DFT results

Within PET-OMAD-S (machine-learned potential), Li2CdSiTeSe3 (space group Cm) is found to have a volume of 25 Å³/atom.
Al substituting for Nb in cubic perovskite BaNbO3 (space group Pm-3m) (1 in 7) was studied in DFT (PBEsol), where its density of states within about 0.4 eV of the Fermi level equals 0.214 states/eV per atom.
Within RPA@r2SCAN, TaMoRh8 (space group Cmmm) is found to have a formation energy of -0.2 eV/atom.
Al2MoTa3W2 (space group I4mm) was studied in OFR2, where its formation energy equals -0.1 eV/atom.
Within DFT (r2SCAN), the (110) surface of Sc2AsSb (space group P4/mmm) (14.0 Å film) is found to have a mean distance to the nearest neighbour of 2.781 Å, a distance between the film's outermost nuclei of 11.99 Å and a shortest distance between two atoms of 2.651 Å.
Within DFT (r2SCAN), the (100) surface of MgZnGa (space group C2/m) (11.3 Å film) is found to have a density of states within about 0.2 eV of the Fermi level of 0.294 states/eV per atom.
BrPoSb (space group P3m1) was studied in r2SCAN+D3(BJ), where its lattice constant a equals 4.256 Å and its lattice constant c equals 6.590 Å.
Sb4Te3 (space group C2/m) was studied in r2SCAN+D3(BJ), where its lattice constant a equals 7.447 Å, its lattice constant b equals 4.302 Å and its lattice constant c equals 28.14 Å.
Ge2LaPd4 (space group P42/mnm) was studied in MS-B86bl, where its density of states within about 0.4 eV of the Fermi level equals 0.541 states/eV per atom.
Within DFT (PBEsol), ordered YbNi2As0.5P1.5 (space group Amm2) (remark: doubtful: it relaxed to a cell whose proportions differ from the given one's by over 8%) is found to have a bulk modulus of 139 GPa.
A Sn substitutional on Ga (next to 1 In and 3 Se) in ordered In0.5Ga0.5Se (space group P-6m2) (on 1 of 12 sublattice sites) was studied in rVV10 (remark: doubtful), where its net spin moment of the cell equals 0.333 μB and its largest spin moment on one atom equals 0.043 μB.
Mo2Nb3W (space group Cmmm) was studied in HSE12, where its density of states within about 0.4 eV of the Fermi level equals 0.569 states/eV per atom.
Within hybrid DFT (HSE06), a (11-20) slab of Ba2Sb2Sr (space group P-3m1) (film thickness 8.6 Å) (remark: doubtful: it includes the strain energy of another functional's geometry) is found to have a surface energy of 0.4 J/m2.
Within optPBE-vdW, Sc8Pt4Cu2ZnCd (space group P2/m) (remark: doubtful: it includes the strain energy of another functional's geometry) is found to have a formation energy of -0.8 eV/atom.
Within DFT (LDA), a (001) slab of CsKO (space group C2/m) (film thickness 20.3 Å) (remark: doubtful: it includes the strain energy of another functional's geometry) is found to have a surface energy of 0.3 J/m2.
Within r2SCAN+SOC, Cu2Pt2Y (space group I4/mmm) is found to have a density of states within about 0.2 eV of the Fermi level of 0.327 states/eV per atom.